First-principles data

With r2SCAN, we obtain for H-doped ZnO (P63mc, 2.78% of O sites substituted, 1.2×10²¹ cm⁻³) (periodic array of neutral dopants, at the undoped r2SCAN lattice, site symmetry 3m, no spin-orbit coupling) (remark: not checked against measurements; another form is close in energy, and other methods may prefer it) a Fermi level position above the conduction band edge of the undoped host in the rigid-band approximation (RBA) at the same electron count of 1.216 eV and an electronic density of states at EF from the undoped band structure, rigidly filled with the same number of conduction electrons of 2e+21 per eV per cm³.
Calculations on the reaction In (adatom) + Ga (top layer) → In (top layer) + Ga (adatom) (incorporation of an adatom) on GaN(10-10) surface without adsorbates (1.32 nm² cell) with r²SCAN+rVV10 (remark: not checked against measurements; includes a rearrangement of the surface) yield a ΔE of incorporation (negative = energetically favorable) of 0.85 eV.